Simulation summary

When the reaction RuEt(CO)2* + H2 → RuH(CO)2* + C2H6 on methylated amorphous SiO2 (a model of SiOCH), with 2.8 Si-CH3 and 1.4 OH per nm², carrying the product of O-H* + RuCpEt(CO)2 → O-RuEt(CO)2* + CpH (A = 1.45 nm², P = 10 Pa) is calculated with transition-state theory on ωB97M-V//r²SCAN+rVV10 (remark: not checked against measurements; one patch of a glass that a learned potential made; the adsorbed molecule has a nearly broken bond; the slab may have a lower form), the Arrhenius activation energy of the surface reaction starting from the adsorbed state at 250 °C is 0.10 eV and the log10 of the surface reaction rate constant relative to the adsorbed state, k in s⁻¹, T = 250 °C is 11.4.
We ran transition-state theory on optB88-vdW//r²SCAN+rVV10 on the reaction [C5H7O2]* + HfCp2Cl2 → Cl* + [C5H7O2]Hf(C5H5)2Cl (HfCp2Cl2 = dichlorobis(cyclopentadienyl)hafnium) at a full inhibitor layer of acetylacetone (enol) (bound by Hacac + NH2* → C5H7O2* + NH3; 3.4 per nm²) on a-Si3N4 with 4.3 NH2/nm² and 4.3 NH/nm² (A = 1.16 nm², P = 10 Pa) (remark: not checked against measurements; from a constrained structure, not a true saddle; its edge-sharing tetrahedra may be unusually reactive; one patch of a glass that a learned potential made; the slab has a lower form; with estimated vibrations) and found that its Arrhenius activation energy of the surface reaction starting from the adsorbed state at 250 °C is 5.65 eV, its log10 of the surface reaction rate constant relative to the adsorbed state, k in s⁻¹, T = 250 °C is -43.1 and its decadic logarithm of the reaction probability per incident molecule at 250 °C is -52.6.
We ran transition-state theory on rev-vdW-DF2//r²SCAN+rVV10 on the reaction Zr(NMe2)4 → C8H23N4Zr* + H* (by C-H scission; Zr(NMe2)4 = tetrakis(dimethylamido)zirconium) at a full inhibitor layer of acetylacetone (enol) (bound by Hacac → C5H7O2* + ½ H2; 2.7 per nm²), less one molecule per cell, on clean tungsten (110) surface (A = 1.48 nm², P = 10 Pa) (remark: not checked against measurements; with estimated vibrations) and found that its Arrhenius activation energy of the surface reaction starting from the adsorbed state at 250 °C is 0.26 eV, its log10 of the surface reaction rate constant relative to the adsorbed state, k in s⁻¹, T = 250 °C is 10.6, its log10 of the backward rate constant (s⁻¹) at 250 °C is 3.2 and its decadic logarithm of the reaction probability per incident molecule at 250 °C is -7.1.
We ran transition-state theory on HSE06-D3(BJ)//r²SCAN+rVV10 on the reaction [C4H9S]* + Hf(MeCp)2Me(OMe) → Me* + [C4H9S]Hf(MeCp)2(OMe) (Hf(MeCp)2Me(OMe) = methoxo(methyl)bis(methylcyclopentadienyl)hafnium) at a full inhibitor layer of butanethiol (bound by BuSH + OH* → C4H9S* + H2O; 3.3 per nm²) on amorphous HfO2 with 6.7 OH per nm² (1.19 nm² cell, gas at 10 Pa) (remark: not checked against measurements; one patch of a glass that a learned potential made; with estimated vibrations) and found that its Arrhenius activation energy of the surface reaction starting from the adsorbed state at 250 °C is 1.64 eV, its log10 of the surface reaction rate constant relative to the adsorbed state, k in s⁻¹, T = 250 °C is -5.3, its log10 of the backward rate constant (s⁻¹) at 250 °C is 8.9 and its decadic logarithm of the reaction probability per incident molecule at 250 °C is -14.7.
We ran transition-state theory on r²SCAN+rVV10 on the reaction HfCl4 → HfCl3* + Cl* at a full inhibitor layer of N,N-dimethylaniline (bound by PhNMe2 → C8H10N* + ½ H2; 1.9 per nm²), less one molecule per cell, on bare Ru(0001) (1.57 nm² cell, gas at 10 Pa) (remark: not checked against measurements; from a constrained structure, not a true saddle; with estimated vibrations) and found that its Arrhenius activation energy of the surface reaction starting from the adsorbed state at 250 °C is 0.11 eV, its log10 of the attempt frequency for reaction from the adsorbed state in s⁻¹ at 250 °C is 13.1, its log10 of the surface reaction rate constant relative to the adsorbed state, k in s⁻¹, T = 250 °C is 12.1, its log10 of the backward rate constant (s⁻¹) at 250 °C is 12.5 and its log10 of the site-normalised forward rate (s⁻¹) at 250 °C, reverse step neglected is 4.1.